Simulation summary

formula & system & functional & remark & harmonic wavenumber [cm-1] \\
\hline
α-cristobalite SiO2(101) with 4.9 single silanols per nm² & band of the wag of NH2 bonded to Hf (one mode per cell) at the reacting site after the step O-HfBr3* + NH3 → O-HfBr2(NH2)* + HBr (earlier: HfBr4 binds at O-H and loses Br as HBr), 1.6 nm² cell & HSE06-D3(BJ) & such values missed their lab check in r2SCAN+rVV10; the product may have lower forms; less sure, as it couples to atoms that were held & 523 \\